Computed values

According to PET-MAD-S 1.6+D3(BJ) (machine-learned potential), a neutral V$_{\mathrm{In}}$ center (site 2 of 2) in γ-indium(II) selenide (28-atom cell, In-rich) has a defect formation energy of 2.31 eV.
At the rev-vdW-DF2 level, a neutral V$_{\mathrm{Ge}}$ center (site 2 of 2) in ScGe$_2$SbTe$_5$ (space group P3m1, #156) (36-atom cell, from the pure elements) shows a defect formation energy of 0.57 eV.
According to DFT-PBEsol, a neutral Cd$_{\mathrm{Se}}$ center in Cd$_3$S$_2$Se (space group P3m1, #156) (24-atom cell, from the pure elements) has a defect formation energy of 3.51 eV.
According to DFT-PBE, a neutral Ga$_{\mathrm{La}}$ center in LaYAlGaO$_6$ (space group R3, #146) (40-atom cell, from the pure elements) has a defect formation energy of 5.99 eV.
According to DFT (LDA), a neutral In interstitial in InGaN2 (space group R3m) (28-atom cell, from the pure elements) (remark: doubtful: it includes the strain energy of another functional's geometry) has a defect formation energy of 5.10 eV.
According to optB88-vdW, a neutral Si vacancy (next to 3 Ge and 1 Si) in Si3Ge5 (space group Pmm2) (under +0.75% of biaxial strain in the (100) plane ({110} on the underlying cubic axes), 32-atom cell, Ge-rich) (remark: doubtful: it includes the strain energy of another functional's geometry) has a defect formation energy of 2.53 eV.
At the PBEsol+D3(BJ) level, a neutral Ga$_{\mathrm{i}}$ center in ordered In$_{0.75}$Ga$_{0.25}$Te$_{0.25}$Se$_{0.75}$ (space group P3m1, #156) (32-atom cell, from the pure elements) (remark: doubtful: it includes the strain energy of another functional's geometry) shows a defect formation energy of 0.88 eV.
At the vdW-DF-cx level, a neutral V$_{\mathrm{Ti}}$ center in 1T-titanium(IV) selenide (27-atom cell, Se-rich) shows a defect formation energy of 1.80 eV.
At the rev-vdW-DF2 level, a neutral Te$_{\mathrm{W}}$ center in ordered W$_{0.5}$Mo$_{0.5}$SeTe (space group P3m1, #156) (24-atom cell, from the pure elements) shows a defect formation energy of 3.52 eV.
According to PBE+D3(BJ), a neutral Li$_{\mathrm{N}}$ center in β-trilithium nitride (space group P6$_3$/mmc, #194) (24-atom cell, Li-rich) (remark: doubtful: it includes the strain energy of another functional's geometry) has a defect formation energy of 4.70 eV.
At the PET-MAD-S 1.6 (machine-learned potential) level, a neutral V$_{\mathrm{Zr}}$ center (site 3 of 3) in Zr$_{10}$Al$_6$O (space group P$\bar{3}$1m, #162) (34-atom cell, from the pure elements) shows a defect formation energy of 2.29 eV.
According to DFT-r2SCAN, a neutral O vacancy (next to 2 Li and 4 Mg) in LiMg6MnO8 (space group P4/mmm) (32-atom cell, from the pure elements) (remark: doubtful: it includes the strain energy of another functional's geometry) has a defect formation energy of 6.00 eV.